## MoSi2-type Hf2Cu [I4/mmm]
r²SCAN results
room-temperature resistivity: 31 uOhm cm